Within RPBE//rev-vdW-DF2, the reaction Hhfac* → hfac* + H* on Rh(211) (Hhfac: hexafluoroacetylacetone (enol), hfac: hexafluoroacetylacetonate) (remark: not checked against measurements) is found to have a reaction energy (each species adsorbed separately) of 0.23 eV.
An O vacancy holding two H (charge +1; as one H on metal and a hydroxyl; the missing O was bonded to 2 In and 1 Ga; nearest metals Ga at 1.9 Å, In at 2.4 Å, In at 2.5 Å, Zn at 3.2 Å and Zn at 3.7 Å) in amorphous In-Ga-Zn oxide (In:Ga:Zn = 5:1:6) was studied in LAK on r²SCAN geometries (remark: not checked against measurements; a learned potential made the glass; this form is never the stable one in HSE06), where its standard deviation of the whole ESR pattern from In, Ga and H hyperfine splittings equals 696.6 mT, its standard deviation of the whole ESR pattern from In, Ga and H hyperfine splittings (without the nucleus that adds most) equals 14.5 mT and its participation ratio of the spin (as a share of a cell of about 160 atoms) equals 0.026.
gaseous Ta(OH)3 (name: trihydroxotantalum) was studied in ωB97M-V//ωB97X-D3(BJ) (remark: not checked against measurements; the ion is at best metastable), where its adiabatic electron affinity equals -0.11 eV and its anion vertical detachment energy equals 0.64 eV.
Within LAK + Boltzmann transport with a constant mean free path, NaTl-type LiGa (cell and coordinates from the r²SCAN meta-GGA) (remark: not checked against measurements) is found to have a transverse orbital magnetoresistance Δρ/ρ (averaged over three axes, with field times mean free path at 100 T nm) of 5.5 %, a transverse orbital magnetoresistance Δρ/ρ (averaged over three axes, with field times mean free path at 1000 T nm) of 170 %, a longitudinal orbital magnetoresistance Δρ/ρ (averaged over three axes, with field times mean free path at 100 T nm) of 3.2 % and a longitudinal orbital magnetoresistance Δρ/ρ (averaged over three axes, with field times mean free path at 1000 T nm) of 66 %.
An O atom (neighbours Ga at 1.84 Å (which has 4 O), Zn at 1.87 Å (4 O), Zn at 1.94 Å (5 O); 2.57 Å from the defect) at interstitial H (charge 0; as H on metal; nearest metals Zn at 2.0 Å, Ga at 2.5 Å, Zn at 2.6 Å, Ga at 2.8 Å and Ga at 3.2 Å) in amorphous form of InGaZnO4 was studied in LAK on r²SCAN geometries (remark: a learned potential made the glass; the structure isn't a minimum in HSE06; this form is never the stable one in HSE06), where its net s spin on the atom (in its PAW sphere) equals 0.002 electrons and its net p spin on the atom (in its PAW sphere) equals 0.051 electrons.
the activated complex through which SiCl(CH3)3 and Al(CH3)3 exchange ligands in the gas phase to form Si(CH3)4 and Al(CH3)2Cl (reaction path with 2S+1 = 1) was studied in ωB97X-D3(BJ), where its magnitude of the imaginary frequency equals 255 cm-1 and its total Hirshfeld charge on the first reactant's atoms equals 0.12 e.
The Al_{i} defect in orthorhombic Al6Re (Cmcm, No. 63) was studied in DFT-r2SCAN (remark: not checked against measurements), where its migration volume (along b) equals 3.4 Å³, its Vineyard attempt frequency (along b) equals 0.34 THz and its magnitude of the saddle's imaginary frequency (along b) equals 1.7 THz.
gaseous SiF (name: fluorosilylidyne radical) was studied in ωB97X-D3(BJ), where its zero-point energy equals 0.053 eV and its harmonic wavenumber equals 852 cm-1.
W-doped m-HfO2 (space group P21/c), 6.25% W and 3.12% charge-compensating vacancies on the cation sites (fully relaxed Hf29W2O64 supercell, one special quasi-random structure) was studied in HSE06 on r²SCAN+rVV10 geometries (remark: not checked against measurements), where its computed band gap (counting any defect levels) equals 3.8 eV.
Within transition-state theory on r²SCAN+rVV10, (cyclopentadienyl)tris(dimethylamido)hafnium adsorbed on a full inhibitor layer of 1,2,4-triazole (bound by triazole + OH* → C2H2N3* + H2O; 3.4 per nm²) on amorphous SiO2 with 4.1 OH per 100 Å² of surface (simulation cell cross-section 1.45 nm²) (remark: not checked against measurements; one patch of a glass that a learned potential made; the slab has a lower form; with estimated vibrations) is found to have a Arrhenius activation energy of molecular desorption (250 °C) of 0.80 eV, a log10 of the prefactor of molecular desorption in s⁻¹ (250 °C) of 19.1, a log10 of the rate constant of molecular desorption in s⁻¹ (150 °C) of 9.6, a log10 of the rate constant of molecular desorption in s⁻¹ (250 °C) of 11.4 and a log10 of the rate constant of molecular desorption in s⁻¹ (350 °C) of 12.7.
the reaction CH3C(O)2CHC(CH3)O* → acac* + O* on Mo(110) (acac: acetylacetonate) was studied in optB88-vdW//rev-vdW-DF2 (remark: not checked against measurements), where its reaction energy (each species adsorbed separately) equals -1.38 eV.
Within PBE0-D3(BJ)//ωB97X-D3(BJ), the gas-phase protolysis InF3 + HCOOH → In(HCOO)F2 + HF (remark: the same calculation in ωB97M-V missed its lab check on activation energies; the saddle lies below the separated products) is found to have an activation enthalpy at 298 K (from separated reactants, singlet path) of -89.8 kJ/mol.
Within PBEsol on HSE06 geometries, a nearest-neighbor Ti_{Hf}–v_{O} pair in baddeleyite-type HfO2 (charge 0, spin 1, on the O site with 3 Hf at a mean 2.08 Å, about C1 symmetry, nucleus: Hf with 7 O at 2.05 to 2.25 Å, 6.19 Å from the atom with the most spin) (remark: hardly checked against measurements for such a metal; the isotropic part lacks core polarization) is found to have an isotropic ¹⁷⁷Hf hyperfine coupling a of 6.00 MHz and an axial ¹⁷⁷Hf hyperfine coupling b (A∥ = a + 2b) of 0.23 MHz.
The reaction SiH2(g) → SiH2* (addition to dangling bonds; the Si atom bridges the two sites) at the two atoms of one dimer (bare Si and bare Si) on H/Si(001)-(2×1), H-covered everywhere but the reaction site (periodic surface cell, 2.36 nm²) was studied in HSE06-D3(BJ)//r²SCAN+rVV10 (remark: not checked against measurements; a structure isn't fully relaxed), where its reaction energy (from the separated reactants to the product) equals -3.81 eV.
Within RPBE + a wind-force scattering model, the impurity-diffusion jump of one vanadium atom into a neighboring niobium vacancy in cubic Nb (Im-3m, No. 229) (d = 2.86 Å, Δ(x, y, z) = (0.5, 0.5, 0.5) in fractional coordinates) (remark: the same calculation in r2SCAN missed its lab check; not relaxed in its magnetic state; its sign is often wrong in transition metals) is found to have an electron-wind coefficient K, the wind's effective charge times the resistivity (negative if pushed along the electron flow) (current along the jump) of 97 μΩ cm.
one chromium atom on free-standing monolayer 1H-MoS2 with a vacancy of one molybdenum and three of its sulfur neighbours (cut from the upper face) (binding site reached from above the sheet) was studied in r²SCAN+rVV10, where its Bader charge of Cr equals 0.95 e, its Hirshfeld moment of Cr equals 2.73 μB, its net spin moment equals 2 μB, its shortest Cr-S distance equals 2.26 Å and its shortest Cr-Mo distance equals 2.74 Å.
Within r²SCAN+rVV10, Ce-doped monoclinic HfO2 (P21/c) with 3.12% of cation sites substituted (fully relaxed Hf31CeO64 supercell, one special quasi-random structure) (remark: not checked against measurements) is found to have a Hill bulk modulus of 185 GPa and a Hill shear modulus of 101 GPa.
Within PBEsol on HSE06 geometries, an As vacancy (charge +1; 4.8 Å into the In0.5Ga0.5As from the interface; nearest its centre are In at 2.1 Å, In at 2.2 Å and Ga at 3.0 Å) in a stack of cation-terminated In0.5Ga0.5As(001)/Al2O3 heterostructure (remark: atoms' shifts narrowly missed their lab check; one small model of the interface; the alloy is an ordered stand-in) is found to have an initial-state As 3d binding-energy shift caused by the defect (mean over 2 atoms 4.0 Å from the defect's centre, the lower in value of 2 sorts there) of 0.34 eV, an initial-state As 3d binding-energy shift caused by the defect (one atom 4.0 Å from the defect's centre, the higher in value of 2 sorts there) of 0.40 eV, an initial-state As 3d binding-energy shift caused by the defect (one atom 4.1 Å from the defect's centre, the lower in value of 2 sorts there) of 0.17 eV, an initial-state As 3d binding-energy shift caused by the defect (one atom 4.1 Å from the defect's centre, the higher in value of 2 sorts there) of 0.26 eV, an initial-state Ga 2p binding-energy shift caused by the defect (one atom 4.2 Å from the defect's centre) of 0.19 eV and an initial-state As 3d binding-energy shift caused by the defect (mean over 2 atoms 4.3 Å from the defect's centre) of 0.23 eV.
F on N's site in wurtzite GaN (P63mc) (charge +1, spin 1/2, about Cs symmetry, nucleus: N with 4 Ga at 1.91 to 1.97 Å, 3.77 Å from the atom with the most spin, mean of 2 alike) was studied in DFT-HSE06 (remark: this charge is never the stable one), where its isotropic ¹⁴N hyperfine coupling a equals 6.86 MHz, its axial ¹⁴N hyperfine coupling b (A∥ = a + 2b) equals 0.73 MHz, its quadrupole coupling eQVzz/h of ¹⁴N equals 0.44 MHz, its field-gradient asymmetry η equals 0.59, its net spin on the atom (in its Voronoi cell) equals 0.017 electrons and its net s spin on the atom (in its PAW sphere) equals 0.002 electrons.
Within ωB97M-V//PBE0-D3(BJ), gaseous Zr(NMe2)3 is found to have a ground-state spin multiplicity of 2.
Within B3LYP-D4/C-PCM with no outer waters, [SbCl2(OH)4]− in water (octahedral, spin multiplicity 1) is found to have a O-H bond length of the most positive H of 0.971 Å, a zero-point energy of 144.3 kJ/mol and a coordination number of Sb of 6.
Within transition-state theory on optB88-vdW//r²SCAN+rVV10, ethanol adsorbed on bare Co(0001) slab (0.84 nm² surface unit cell, gas-phase pressure of 10 Pa) (remark: not checked against measurements) is found to have a log10 of the equilibrium fractional coverage by the intact molecule, ignoring reactions (250 °C) of -5.9.
A nearest-neighbor Ti_{Si}–C_{i} pair in 4H-SiC (4H polytype, charge 0, Cs symmetry, local vibrational mode: the 3rd highest of 3, mostly of atoms other than the defect's C, in a phonon gap) was studied in RPBE at r²SCAN's lattice (remark: its lab check passed, but had no case like this), where its harmonic wavenumber equals 660 cm-1.
Anti-site disordering in tetragonal Ru2Al3 (I4/mmm, No. 139) (LRO parameter 0.50, ordered = 1, random = 0) was studied in r²SCAN on PBEsol geometries (remark: run without spin, though such a defect may be magnetic; a cell changed shape, which a film might not allow), where its density of states at the Fermi level equals 0.46 states/(eV atom) and its energy above the perfect crystal equals 0.297 eV/atom.
Within HSE06 ΔSCF on r²SCAN geometries, an In atom (with a share of the trapped electrons; neighbours O at 2.11, 2.11, 2.17 and 2.22 Å; nearest metal In at 3.11 Å; 1.99 Å from the defect) at an O vacancy (charge 0; the missing O was bonded to 4 In; nearest metals In at 2.0 Å, In at 2.0 Å, In at 2.4 Å, In at 2.7 Å and In at 4.0 Å) in amorphous form of In2O3 (remark: not checked against measurements; a learned potential made the glass; it may ionize in a larger cell) is found to have a core-level In 3d binding-energy shift (relative to its element's mean in the defect-free film) of -0.49 eV.
the reaction cyclo[CH(SiH2)CHCHCHCH]* → (Cp)* + SiH2* on Si-terminated NiSi2(111) was studied in r²SCAN+rVV10//rev-vdW-DF2 (remark: the same calculation in rev-vdW-DF2 missed its lab check), where its activation barrier from the adsorbed reactant equals 1.36 eV.
Within transition-state theory on r²SCAN+rVV10, the reaction Si-O + H2O → Si-OH + H-O of one molecule with one Si-O bond in amorphous HfSiO4 network (at a 1.61 Å scissile bond chosen as representative, where the attacked silicon has 4 O ligands and the leaving oxygen binds 1 Si and 2 Hf at 96° and 159° to the bond) (remark: not checked against measurements; a learned potential made the glass; other bonds change too; the search is unsure in glasses with a metal; includes the molecule's move from another atom, where it may react more easily; rough, as the saddle's unstable mode wasn't resolved; the attacked bond doesn't fully break; no tunnelling or back reaction) is found to have a log10 of the rate constant in s⁻¹ (once the molecule is beside the bond, 400 °C) of 4.7 and a log10 of the rate constant in s⁻¹ (once the molecule is beside the bond, 900 °C) of 8.1.
Within rev-vdW-DF2, a single W adatom on monolayer h-BN (remark: the same calculation in r2SCAN+rVV10 missed its lab check on metal adatoms) is found to have an adsorption energy from the free atom (negative if bound) of -0.353 eV.
Within PBEsol at r²SCAN's lattice, a nearest-neighbor C_{Si}–v_{N} pair in β-Si3N4 (charge +3, Cs symmetry, local vibrational mode: the highest of 2, mainly a stretch of N-C) is found to have a harmonic wavenumber of 1296 cm-1.
Within DD-PBE0 on HSE06 geometries, a nearest-neighbor F_{O}–N_{O} pair in monoclinic Ga2O3 (net charge +1, electron spin 1/2, host O sites with 3 bonds to Ga averaging 1.91 Å and 3 averaging 1.87 Å, symmetry close to C1) is found to have a net spin on all the F atoms of 0.00 electrons, a net spin on all the Ga atoms of -0.01 electrons, a net spin on all the N atoms of 0.89 electrons and a net spin on all the O atoms of 0.12 electrons.
an interstitial O2 molecule in a-InGaZnO of composition In:Ga:Zn = 3:1:1 (charge -1, as a superoxide ion, with O bonded to In at 2.44 Å, and O bonded to In at 2.31 Å, Zn at 2.37 Å) was studied in DFT-r2SCAN (remark: a learned potential made the glass; in a larger cell the conduction band may take its electrons), where its O-O bond length equals 1.324 Å, its highest harmonic wavenumber of the defect's atoms, with the host held equals 1166 cm-1 and its mean Bader charge of that O equals -0.41 e.
The B_{i} defect in cubic Ta (Im-3m, No. 229) was studied in r²SCAN + defect scattering theory, where its residual resistivity in the dilute limit equals 5.95 μΩ cm per at.%.